When ReLaBa2O6 (P21) is calculated with r²SCAN, the density ρ is 7.15 g/cc, the formation energy with respect to competing phases is 133 meV atom⁻¹ and the cohesive energy is 5.98 eV atom⁻¹.
We ran r²SCAN on the ZnCoB (010) surface (Cmcm) and found that its electron work function is 4.22 eV.
We ran r2SCAN+rVV10 on ZnCs2GeTe4 (I-42m) and found that its heat of formation is -0.74 eV atom⁻¹.
We ran r2SCAN+U+rVV10 on Cu9O10 (C2/m) and found that its density ρ is 6.06 g/cc, its formation energy with respect to competing phases is 59 meV atom⁻¹ and its Fermi-level density of states is 0.11 per eV per atom.